{"formula": "orthorhombic PbPd2Sm (100) surface", "sg": "Pmma, orthorhombic", "xc": "RPBE", "remark": "on (100), nearest to Pd", "RPBE dissociative adsorption energy of CH4 (adjacent fragments) [eV]": 0.45}